DFT results

According to r2SCAN meta-GGA, Na2O in Fm-3m (metal: Na) has a reductive stability limit versus sodium metal of 0.00 V, a Q_red (first step, Na uptake) of 0 mAh/g, an oxidation potential vs. Na metal of 1.68 V and a Qox (first step, Na extraction) of 432 mAh/g.
At the r2SCAN meta-GGA level, NaGaF4 in C2/m (metal: Na) shows a reductive stability limit versus sodium metal of 2.29 V, a Q_red (first step, Na uptake) of 159 mAh/g, an oxidation potential vs. Na metal of 6.27 V and a Qox (first step, Na extraction) of 159 mAh/g.